First-principles data

CeCuGe in P63/mmc, -1.6% biaxial strain in the (0001) plane
functional: PET-OMat-S (machine-learned potential)
E(ε) − E(0): 3.706 meV per atom
mean in-plane stress σ∥ (positive = tensile): -1.887 GPa

Zn2GeSiSbP3 in P1, no. 1
functional: PBEsol
S-wave velocity of the polycrystalline material: 3.208 km s⁻¹
Debye temperature ΘD from the average sound velocity: 384.4 K